With r2SCAN+rVV10, we obtain for the (0001) surface of Li2Rh3Sn in P-3m1 a vacuum work function of 3.81 eV.
With DFT (r2SCAN), we obtain for Ta₂NbCo₃Si₃ (101) in No. 62 (spin-unpolarized) a vacuum work function of 4.17 eV.